First-principles data

[r2SCAN meta-GGA] CoB2O4 [C2/c, #15]: atomic volume = 8 Å3/atom
[r2SCAN meta-GGA] Sc5MnGe3 [P6_3/mcm, #193]: total magnetic moment per atom = 0.3 μB/atom